First-principles data

Crystal; Symmetry; System; Theory; Remark; Result; observed
monoclinic germanium(IV) oxide; C2/m; -; RPA@r2SCAN; -; ΔH_f -1.84 eV per atom; GeO2 (phase not stated): formation enthalpy = -535 kJ/mol
orthorhombic VClBr₃; Pmn2₁; 0.5 GPa; r2SCAN+D3(BJ); doubtful: the run may have ended in a false, metastable or unconverged electronic or spin state; "D(E) averaged from about 0.2 eV below to about 0.2 eV above E_F 0.894 states/eV per atom; maximum spin magnetic moment on a single atom 1.127 μ_B"; -
rhombohedral InAlSe₂; R3̄m; -; r2SCAN meta-GGA; -; volume 23.6 A^3/atom; -
cubic Sr₃CaO₄; Pm3̄m; -; r2SCAN meta-GGA; -; ΔH_f -3.04 eV per atom; -
orthorhombic I₃F; Cmc2₁; -; r2SCAN+D3(BJ); -; ΔH_f -0.70 eV per atom; -
hexagonal CaCdPH; P6₃mc; biaxially strained by -2% in the (0001) plane; DFT (PBEsol); -; "directional harmonic mean hole mass ⟨1/m_h*⟩⁻¹ 0.481 m_0; total energy per atom referenced to zero strain 6.097 meV atom⁻¹; mean biaxial stress (tension positive) -2.635 GPa"; -
trigonal H₂Mn₂O₃; P3̄m1; -; PBEsol+DMFT; not the ground state; "largest long-lived d-shell local moment in the paramagnetic state 4.858 μ_B; largest unscreened (instantaneous) d-shell local moment 4.872 μ_B"; -
tetragonal Li₂MnSnSe₄; I4̄; +3% biaxial strain in (110), no Poisson relaxation; DFT (PBEsol); -; net magnetic moment μ 0.00 μ_B/atom; -